Simulation summary

crystal  space group  system  theory  remark  energy of formation [eV]
monoclinic Hf4Nb2Al3C3  No. 15  neutral H(i), vs. pure elements, 24 atoms/cell  optB88-vdW  doubtful: it includes the strain energy of another functional's geometry  -0.52